| Crystal | Symmetry | Method | Enthalpy of formation [eV/atom] |
|---|---|---|---|
| TaRh2 | Cmcm | r2SCAN+SOC | -0.50 |